Calculations on CdAgCu (space group Imma) (-1% biaxial strain in the (010) plane) with DFT-PBEsol yield a lattice constant a of 4.909 Å, a lattice constant b of 5.599 Å, a lattice constant c of 7.096 Å, a density of 9.665 g/cm³, a mean distance to the nearest neighbour of 2.637 Å and a shortest distance from Cd to its first shell of neighbours of 2.886 Å.
Calculations on smithsonite (ZnCO3) (-2.4% uniaxial strain along [0001]) with PET-MAD-S 1.6 (machine-learned potential) yield an energy relative to the unstrained cell of 2.030 meV/atom and a uniaxial stress, positive in tension of -2.936 GPa.